Simulation summary

Y4Ir (I4/m) | DFT-r2SCAN | Y–Ir nearest-neighbor distance: 2.95 Å
monoclinic ordered Ba1.5Sr0.5Ag (No. 12) | DFT-r2SCAN | minimum Ag–Ag interatomic distance: 2.94 Å | Sr–Ag nearest-neighbor distance: 3.38 Å | Ba–Ag nearest-neighbor distance: 3.40 Å
CsLiPaCl6 (P-31c) | r2SCAN+rVV10 | Li–Cl nearest-neighbor distance: 2.58 Å | Pa–Cl nearest-neighbor distance: 2.65 Å | Cs–Cl nearest-neighbor distance: 3.43 Å
Y3MgPt8 (R3m) | DFT-r2SCAN | minimum Pt–Pt interatomic distance: 2.67 Å | Mg–Pt nearest-neighbor distance: 3.02 Å | Y–Pt nearest-neighbor distance: 3.05 Å
KSrScCl6 (P-31c) | r2SCAN+rVV10 | Sc–Cl nearest-neighbor distance: 2.50 Å | Sr–Cl nearest-neighbor distance: 2.88 Å | K–Cl nearest-neighbor distance: 3.09 Å
monoclinic UGa2SrCl8 (No. 10) | r2SCAN+rVV10 | U–Cl nearest-neighbor distance: 2.55 Å | Ga–Cl nearest-neighbor distance: 2.71 Å | Sr–Cl nearest-neighbor distance: 2.87 Å
monoclinic La6GeAs2Se3 (No. 12) | r2SCAN+rVV10 | La–Ge nearest-neighbor distance: 3.02 Å | La–As nearest-neighbor distance: 3.03 Å | La–Se nearest-neighbor distance: 3.11 Å
cubic InRu6Y12 (No. 204) | DFT-r2SCAN | minimum Ru–Ru interatomic distance: 2.41 Å | Y–Ru nearest-neighbor distance: 2.70 Å | Y–In nearest-neighbor distance: 3.51 Å
tetragonal AlIn2Ti5 (No. 139) | DFT-r2SCAN | Ti–Al nearest-neighbor distance: 2.87 Å | minimum Ti–Ti interatomic distance: 2.87 Å | minimum In–In interatomic distance: 2.90 Å
monoclinic PaBa2Br8 (No. 12) | r2SCAN+rVV10 | Pa–Br nearest-neighbor distance: 2.80 Å | Ba–Br nearest-neighbor distance: 3.09 Å
tetragonal ZnLa3N (No. 127) | r2SCAN+rVV10 | La–N nearest-neighbor distance: 2.54 Å | La–Zn nearest-neighbor distance: 3.25 Å
SrAgAlGe2 (I-4m2) | DFT-r2SCAN | minimum Ge–Ge interatomic distance: 2.57 Å | Ag–Ge nearest-neighbor distance: 2.65 Å | Al–Ge nearest-neighbor distance: 2.65 Å | Sr–Ge nearest-neighbor distance: 3.36 Å
monoclinic C4H8Cl3GaO (No. 11) | r2SCAN+rVV10 | H–C nearest-neighbor distance: 1.09 Å | C–O nearest-neighbor distance: 1.47 Å | Ga–O nearest-neighbor distance: 1.94 Å | Ga–Cl nearest-neighbor distance: 2.15 Å
tetragonal Ni4CaP3 (No. 123) | DFT-r2SCAN | Ni–P nearest-neighbor distance: 2.24 Å | Ca–P nearest-neighbor distance: 2.94 Å
monoclinic TlTaP2O8 (No. 12) | DFT-r2SCAN | P–O nearest-neighbor distance: 1.48 Å | Ta–O nearest-neighbor distance: 1.94 Å | Tl–O nearest-neighbor distance: 2.98 Å
tetragonal Bi2MgBa (No. 139) | r2SCAN+rVV10 | Mg–Bi nearest-neighbor distance: 2.96 Å | minimum Bi–Bi interatomic distance: 3.30 Å | Ba–Bi nearest-neighbor distance: 3.64 Å